formula, symmetry, method, calculated energy band gap [eV]
YTa2Ru3, P4/mmm, HSE06, 0.00